According to HSE, interstitial Pd in diamond cubic Si (space group Fd-3m) (in the lowest form on its migration path) (remark: the same calculation in r2SCAN missed its lab check) has a relaxation volume of the defect with charge 0 of 8.0 Å³.
According to B3LYP-D4/C-PCM, the first transition state in the aqueous cleavage of the Si-O bond of Si(OSiH3)(OH)2-OSiH3 (a cluster model of SiO2) by NH2O⁻ (3 further explicit waters, etchant at 1 mol/L, associative path; at this point: Si-O forms) has a d(Si–O) for the bond to the leaving group of 1.648 angstrom, an unsigned wavenumber of the imaginary mode of 139 cm^-1, a forming Si–O bond distance of 2.420 angstrom and an angle between the forming bond and the leaving-group bond of 81 degrees.
According to r²SCAN, oxygen vacancy (V_O) in the vicinity of the SiO2/Si(111) interface (2.5 Å into the amorphous SiO2 from interface 2, at a site bonded to 2 Si, Fermi level at the VBM of Si, against O2 molecules) (remark: one site in one model; not checked against measurements) has a ΔHf (q = +2) of 7.42 eV and a ΔHf (q = 0) of 5.16 eV.
According to HSE, a phosphorus substitutional on oxygen (P_O) in α-Al2O3 (space group R-3c, No. 167) (net spin 1 μB at charge 0 and 0 μB at charge -1) has an acceptor ionization energy (-/0) of 4.38 eV and an Ec − ε(-/0) of 3.73 eV.
According to r²SCAN+rVV10, wurtzite GaN co-doped with Li (12.5% of cation sites) and Si (25% of cation sites) (stress-free, one quasi-random Ga30Si12Li6N48 cell) (remark: not checked against measurements) has a squared thickness-mode coupling factor k_t² of 1.7 %.
According to RPBE//r²SCAN+rVV10, the reaction Mo(CO)6 → Mo(CO)5* + CO* on bare cubic TaN(100), distorted (1.54 nm² cell) (remark: r2SCAN+rVV10 missed its lab check on barriers; a structure isn't fully relaxed; its electronic state is in doubt; the ideal slab's distortion is peculiar to this cell; the saddle may be that of another motion) has a ΔE‡ (from the adsorbed state) of 0.25 eV and a transition-state energy referenced to the reactants at infinite separation of -0.03 eV.
According to HSE06 ΔSCF on r²SCAN+rVV10 geometries, a Sn atom (in C6H20HfN3O3Sn; bonded to 3 O and N, and to 2 O of the surface) of the adsorbed product of the step Sn-O-H* + Hf(NMe2)4 → Sn-O-Hf(NMe2)3* + HNMe2 (earlier: SnCl4 binds at O-H and loses Cl as HCl, then H2O replaces the grafted group's Cl with OH, releasing HCl (three times)) on α-cristobalite SiO2(101) with 4.9 single silanols per nm² (coverage 0.61 per nm²) (remark: its lab check passed, but had no case like this; its calibration, in a metal, may not carry over; the product may have lower forms; less sure, as electrons probably drifted into a level that the hole pulls down) has an EB(Sn 3d5/2) (adsorbate-free surface E_vac = 0, calibrated to one experimental line) of 493.03 eV.
At the optB88-vdW//r²SCAN+rVV10 level, the reaction N-H* + Hf(NMe2)4 → N-Hf(NMe2)3* + HNMe2 (Hf(NMe2)4 = tetrakis(dimethylamido)hafnium) at a full inhibitor layer of butanoic acid (bound by nPrCOOH + NH2* → C4H7O2* + NH3; 4.3 per nm²), less one molecule per cell, on NH2/NH-terminated amorphous Si3N4 (4.3 NH2/nm², 4.3 NH/nm²) (1.16 nm² cell) (remark: not checked against measurements; its edge-sharing tetrahedra may be unusually reactive; one patch of a glass that a learned potential made; the separated products may be too high; the slab has a lower form) shows an E(separated products) − E(separated reactants) of 0.93 eV.
According to optB88-vdW//rev-vdW-DF2, CH3NH2 on the (111) surface of molybdenum (remark: the same calculation in rev-vdW-DF2 missed its lab check on binding energies) has a free energy of adsorption with harmonic vibrational contributions at 200 °C and 10 Pa of -0.09 eV, a free energy of adsorption with harmonic vibrational contributions at 300 °C and 10 Pa of 0.14 eV and a free energy of adsorption with harmonic vibrational contributions at 400 °C and 10 Pa of 0.37 eV.
At the LC-ωPBE-D3(BJ)/SMD//B3LYP-D4 level, the combined attack of HF and H3O⁺ on a Si(OH)2F-OSi(OH)3 cluster representing SiO2 with Si–O bond rupture in aqueous medium (3 further explicit waters, etchant at 1 mol/L, its parts already together, associative path) (remark: this method missed its lab check) shows a Gibbs free energy barrier at 25 °C (largest rise from the reactants or any preceding minimum) of 44.5 kJ mol⁻¹ and a common logarithm of the transition-state theory (TST) rate per bond per second with 1 molar pre-associated etchant at 25 °C of 5.0.
According to r²SCAN + transition-state theory, interstitial H in amorphous InGaZnO4 of low density (5.24 g/cm³) (168-atom sample no. 2) (remark: a learned potential made the glass; the activation energy is too high, to judge by measurements) has an activation energy for defect diffusion (charge +1, 100–400 °C) of 0.95 eV and a log10 of the diffusion pre-exponential factor D0 in cm²/s, charge state +1, 100 to 400 °C of -2.7.
At the HSE level, an N vacancy near the interface of Si3N4 on polar Al0.25Ga0.75N surfaces (0.8 Å into the Al0.25Ga0.75N from interface 2, the N face, (000-1), of Al0.25Ga0.75N against Si3N4, at a site bonded to 3 Ga + 1 Si) (remark: one site in one model) shows a total spin magnetization in charge state +3 of 0.00 Bohr magnetons and a shortest Si-Ga distance across the vacancy in charge state +3 of 3.74 angstrom.
According to HSE06 on r²SCAN geometries, a Zn atom (neighbours O at 1.93, 1.95 and 1.97 Å; nearest metal Zn at 2.74 Å; 1.89 Å from the defect) at an O vacancy (charge +1; the missing O was bonded to 1 In and 2 Zn; nearest metals Zn at 1.7 Å, Zn at 1.9 Å, In at 2.1 Å, Zn at 3.4 Å and Zn at 3.5 Å) in amorphous In-Zn oxide (In:Zn = 1:1) (remark: a learned potential made the glass; this form is never the stable one in HSE06) has a local s spin magnetization inside the PAW sphere of 0.026 electrons, a p contribution to the atom's net spin in its projector augmented-wave (PAW) sphere of 0.037 electrons and a d-projected spin population within the atomic PAW sphere of 0.003 electrons.
At the DD-PBE0 on HSE06 geometries level, a vacant nitrogen site (Va_N) in GaN (charge +2, spin 1/2, about C3v symmetry, nucleus: Ga with 4 N at 1.94 to 1.95 Å, 3.25 Å from the atom with the most spin) (remark: this charge is never the stable one) shows a nuclear quadrupole coupling constant (NQCC) of gallium-69 of -4.77 MHz and a Voronoi spin population of the atom of 0.003 electrons.
According to LC-ωPBE-D3(BJ)/SMD//B3LYP-D4, the oxidation of the Ge–Ge bond in the germanium cluster model GeH(GeH3)F–GeH3 by peracetic acid in aqueous solution (3 further explicit waters, etchant at 1 mol/L, multistep oxidation) (remark: this method missed its lab check; ωB97M-V's barriers for Ge and SiGe are far above those from measured etch rates) has a Gibbs free energy barrier at 25 °C (largest rise from the reactants or any preceding minimum) of 139.9 kJ mol⁻¹ and a log10 of the per-bond transition state theory rate in s⁻¹ at 25 °C in 1 M etchant of -11.7.
At the harmonic transition-state theory on optB88-vdW//rev-vdW-DF2 level, the reaction SiCl3I* → SiCl2I* + Cl* on Si-terminated IrSi(011) (axes b < a < c) (remark: the same calculation in rev-vdW-DF2 missed its lab check on barriers; further bonds break past the saddle) shows a 200 °C forward rate constant, log10(k/s⁻¹) of 6.1, a 300 °C forward rate constant, log10(k/s⁻¹) of 7.2, a 400 °C forward rate constant, log10(k/s⁻¹) of 8.0, a log10 of the reverse rate constant in s⁻¹ at 300 °C, per site at unit coverages of -7.5 and a common logarithm of the reaction probability per molecule striking the surface from the gas at 300 °C of -3.7.